4H-carborundum, Be-for-Si substitution, 4H polytype, charge -1, spin 1/2, on the hexagonal site of Si, about Cs symmetry, nucleus: C with 1 Be at 1.83 Å and 3 Si at 1.84 to 1.85 Å, 3.23 Å from the atom with the most spin by DD-PBE0 on HSE06 geometries → ¹³C isotropic hyperfine parameter a_iso 6.33 MHz, dipolar ¹³C hyperfine coupling constant T (A∥ = a_iso + 2T) 3.54 MHz, Voronoi spin population of the atom 0.031 electrons
C (Fd-3m), B on C's site next to O on C's site, charge 0, spin 1/2, about Cs symmetry, nucleus: C with 4 C at 1.53 to 1.55 Å, 2.32 Å from the atom with the most spin, mean of 2 alike by HSE06 hybrid DFT → ¹³C isotropic hyperfine parameter a_iso 41.8 MHz, dipolar ¹³C hyperfine coupling constant T (A∥ = a_iso + 2T) 4.59 MHz, Voronoi spin population of the atom 0.039 electrons, l = 0 projected spin population in the atom's PAW sphere 0.006 electrons, p-projected spin magnetization within the atom's PAW sphere 0.021 electrons